Simulation summary

LDA predicts that MoSiC<sub>2</sub> (space group P-4m2, #115) (biaxially strained by +3% in the (001) plane) has a V/N of 11.9 A^3/atom.

LDA gives SrZn2Sb2 (space group P-3m1) an electronic density of states near the Fermi level (within about 0.2 eV) of 0.044 states/eV per atom.